Simulation summary

When copper substituting for platinum (4-fold site) in Ca2 Pt3 Si4 Ti1 (C222) (1 in 9) is calculated with PBEsol, the substitution energy is 1.67 eV.
When a neutral gallium-on-manganese antisite in Al1 Ga1 Mn1 O4 (Cmcm) (28-atom cell) is calculated with TM (remark: not the ground state; doubtful: the moment doesn't fit the electron count, so bands are partly filled on this k-mesh), the net spin moment of the cell is 15 μB and the largest spin moment on one atom is 4.505 μB.
When the (110) surface of Ru2Ir3Zn (P4/mmm) (5.7 Å film) is calculated with PBEsol, the density of states within about 0.2 eV of the Fermi level is 1.160 states/eV per atom.
We ran HSE06 on Ge substituting for Si in TiTa2Si2 (P4/mbm) (1 in 12) and found that its density of states within about 0.4 eV of the Fermi level is 0.232 states/eV per atom.
We ran MACE-MPA-0 (machine-learned potential) on a neutral Ti vacancy (15-fold site) in Ti3InO (Cmcm) (30-atom cell, from the pure elements) and found that its formation energy is 1.79 eV.
When a neutral Ag vacancy in Sr2AgZn (P4/mmm) (32-atom cell) is calculated with N12, the density of states within about 0.4 eV of the Fermi level is 0.742 states/eV per atom.
We ran PBEsol+DMFT on a neutral Fe vacancy in C15 LaFe2 (Fd-3m) (24-atom cell) and found that its largest lasting moment of a d shell in the paramagnet is 1.839 μB and its largest instantaneous moment of a d shell is 2.410 μB.
We ran PBEsol+SOC on Ge1 Si2 Ta3 V3 (P-6) (remark: doubtful: it includes the strain energy of another functional's geometry) and found that its energy of mixing from TaVGe and TaVSi in the P-62m structure is -11.84 meV/atom.
We ran PBEsol+DMFT on a (10-10) slab of Ru5 W1 (about 8 Å thick ({11-20} on the underlying hexagonal axes), with Cu for the outermost Ru) and found that its largest lasting moment of a d shell in the paramagnet is 0.118 μB, its largest instantaneous moment of a d shell is 1.558 μB and its mass enhancement of the quasiparticles is 1.113.
When the (110) surface of Al2 Ni3 Zn1 (P4/mmm) (8.1 Å film) is calculated with HSE06, the work function is 4.81 eV.
We ran r2SCAN on copper substituting for zinc (3-fold site) in Si1 Y2 Zn5 (P21/m) (1 in 20) and found that its lattice constant a is 4.244 Å, its lattice constant b is 8.665 Å, its lattice constant c is 8.105 Å, its mean distance from the doped site to its 3 nearest neighbours is 2.427 Å and its change in volume per atom is -0.396 %.
When Ca1 O6 V2 (C2/m) is calculated with PBEsol, the volume is 14.5 Å³/atom.
When the (110) surface of Ca1 O8 V3 (C2/m) (4.7 Å film) is calculated with vdW-DF2, the electron affinity is 5.92 eV.
When Sc4Sb3Se (Cmmm) is calculated with r2SCAN, the density of states within about 0.4 eV of the Fermi level is 0.341 states/eV per atom.
We ran PBEsol on the (100) surface of TiTa2Nb2 (C2/m) (6.7 Å film) and found that its density of states within about 0.2 eV of the Fermi level is 1.333 states/eV per atom.
When Mn5 Si1 (P4/mmm) is calculated with MACE-MPA-0 (machine-learned potential) (remark: without LO-TO splitting), the highest zone-center phonon is 260 cm-1.
When In substituting for Si in orthorhombic ZnSiN2 (Pna21) (1 in 8) is calculated with r2SCAN, the net spin moment of the cell is 1 μB and the largest spin moment on one atom is 0.147 μB.
When iridium substituting for rhodium in Cu4 Nb1 Rh1 (F-43m) (1 in 4) is calculated with LAK (remark: doubtful: it includes the strain energy of another functional's geometry), the substitution energy is -0.20 eV.
When the (110) surface of Co2 Sn1 Ti1 (P4/mmm) (6.5 Å film) is calculated with PBEsol, the mean distance to the nearest neighbour is 2.482 Å, the distance between the film's outermost nuclei is 4.989 Å and the shortest distance between two atoms is 2.397 Å.
We ran HSE06 on Ag1 Sc4 Zn1 (P4/mmm) and found that its density of states within about 0.4 eV of the Fermi level is 0.939 states/eV per atom.
When the (100) surface of Hf1 Mg1 Sc1 (P4/nmm) (9.5 Å film) is calculated with HSE06 (remark: doubtful: it includes the strain energy of another functional's geometry), the surface energy is 1.39 J/m2.
We ran HSE06 on copper substituting for iron in Fe2 Hf2 Zn1 (P4/mbm) (1 in 12) and found that its density of states within about 0.4 eV of the Fermi level is 0.516 states/eV per atom, its spin polarisation near the Fermi level is 5.57 %, its net spin moment of the cell is 18.45 μB and its largest spin moment on one atom is 2.473 μB.
We ran PBEsol on Pb7SSe2Te4 (P1) and found that its lattice constant a is 4.437 Å, its lattice constant b is 9.914 Å and its lattice constant c is 10.81 Å.
We ran PET-MAD-S 1.6+D3(BJ) (machine-learned potential) on Fr4HfTe4 (I-42m) and found that its shear modulus (Hill average) is 2.36 GPa, its Young's modulus (Hill average) is 6.64 GPa, its elastic constant C11 is 19.90 GPa, its elastic constant C12 is 6.51 GPa, its elastic constant C13 is 7.53 GPa and its elastic constant C33 is 21.89 GPa.